We ran PBEsol at r2SCAN's lattice on Si on the Hf site complexed with Mg on the Hf site (SiHf–MgHf) in ferroelectric orthorhombic hafnium(IV) oxide (q = -2, point group C1) (remark: the structure may be metastable in r2SCAN) and found that its mean separation of the defect's silicon atom from 2 neighbouring oxygen atoms is 1.696 Å. We ran PBEsol at r2SCAN's lattice on Si on the Hf site complexed with F on the O site (SiHf–FO) in ordered Hf0.5Zr0.5O2 [Pc] (orthorhombic (polar), (001) planes occupied alternately by Hf and Zr, defect charge -1, O site with CN = 4, C1 local symmetry) and found that its mean separation of the defect's silicon atom from 2 neighbouring oxygen atoms is 1.794 Å and its F–Hf bond length at the defect is 2.124 Å.